CdSe (P63mc), Se vacancy at the I2 stacking fault on (0001), charge 0; r2SCAN (VASP) (remark: not checked against measurements); segregation energy (on the site nearest the fault plane, negative if bound) 0.021 eV; segregation energy (on the lowest site near the fault, negative if bound) -0.006 eV
a-InGaO (In:Ga = 2:1), O atom (of a hydroxyl; neighbours In at 2.23 Å (which has 6 O), In at 2.26 Å (5 O); H at 0.971 Å; 0.97 Å from the defect) at interstitial H (charge +1; as a hydroxyl; nearest metals In at 2.6 Å, In at 2.6 Å, In at 2.8 Å, Ga at 2.8 Å and Ga at 3.0 Å); r²SCAN (remark: not checked against measurements; a learned potential made the glass; without the cell's charged background, about 0.2 eV higher per unit of positive charge; with the core hole its sign may differ); initial-state O 1s binding-energy shift (relative to its element's mean in the defect-free film) 0.60 eV; initial-state O 1s binding-energy shift (relative to the same atom without the defect) 1.34 eV
GaN(0001) with Cl:Ga(top) = 3:4, etch step *GaCl + *N + HF(g) + H2O(g) → *GaCl-F + *N-H + H2O(g), where F is shared with Ga and Ga (HF splitting its H-F bond over GaCl and N, with H2O as the proton's relay), 1.05 nm² cell, N site starting with 1.93, 1.94, 1.95 and 1.98 Å bonds to Ga; ωB97M-V//r2SCAN+rVV10 (remark: not checked against measurements; other bonds change too; the polar slab has an unscreened field); co-adsorption energy of both molecules before reaction (negative if bound) -1.28 eV
the gas-phase ligand exchange Ru(EtCp)(dmpd) + AlCl3 → Ru(EtCp)Cl + Al(dmpd)Cl2, dmpd: 2,4-dimethylpentadienyl; PBE0-D3(BJ)//ωB97X-D3(BJ) (remark: not checked against measurements); transition-state enthalpy at 298 K (relative to the separated reactants, singlet path, step 1 of 2) -38.7 kJ/mol